PtS [P42/mmc] | GW (G0W0@PBE) | computed band-gap energy: 1.2 eV [experiment: band gap 0.64 eV (tetragonal, B17, polycrystal, thermal gap, p-type)]